Computed values

DFT-r2SCAN run on Sc3In5O12 (space group Ia-3d, #230) finished: volume per atom = 12.7 Å³ per atom
r2SCAN+U run on VSiO3 (space group C2/c), (130) surface finished: E_surf = 1.47 J/m^2